monoclinic Ge4SSeTe2 [Pm], neutral Se self-interstitial (Se_{i}), -1.5% biaxial epitaxial strain on (010) (ordered-phase indexing), 32-atom simulation cell by DFT (PBEsol) -> max. displacement of host atoms 2.156 Å
monoclinic Cu2InAlO4 [C2/m], neutral H at an interstitial site (H_{i}), -0.5% biaxial epitaxial strain on (001) (ordered-phase indexing), 32-atom simulation cell by DFT (PBEsol) -> max. displacement of host atoms 0.165 Å
InGa2Al3As6 [P1], neutral O interstitial, 24-atom cell by DFT (PBE) -> max. displacement of host atoms 0.473 Å
SnSiO4 [Pc], neutral O vacancy (site 3 of 4), 24-atom cell by r2SCAN meta-GGA -> max. displacement of host atoms 0.507 Å
tetragonal ordered Hf0.75Zr0.25O2 [P-4m2], neutral missing O atom (VO) (site 3 of 4), 48-atom host supercell by DFT (PBEsol) -> max. displacement of host atoms 0.079 Å
thorite (ThSiO4), neutral O self-interstitial (O_{i}), 36-atom host supercell by r2SCAN meta-GGA -> max. displacement of host atoms 0.510 Å
rhombohedral KLiTa2O6 [R3], neutral K self-interstitial (K_{i}), 30-atom host supercell by DFT (PBEsol) -> max. displacement of host atoms 3.784 Å
trigonal TaWMoP3 [P3m1], neutral Ta self-interstitial (Ta_{i}), 24-atom host supercell by r2SCAN meta-GGA -> max. displacement of host atoms 2.554 Å